Computed values

In3CuSb2Te2 (space group P-4m2, no. 115) was studied in r²SCAN, where its length of lattice vector a equals 4.543 Å, its unit-cell parameter c equals 12.71 Å, its density ρ equals 5.740 g/cc and its nearest-neighbor distance averaged over all atoms equals 2.741 Å.

Zr2As (space group I4/mmm, no. 139) (at 8 GPa) was studied in r²SCAN, where its length of lattice vector a equals 3.869 Å, its unit-cell parameter c equals 14.96 Å, its density ρ equals 7.635 g/cc, its nearest-neighbor distance averaged over all atoms equals 2.730 Å, its minimum first-shell distance around As equals 2.727 Å and its first-shell As bond distance (max.) equals 2.834 Å.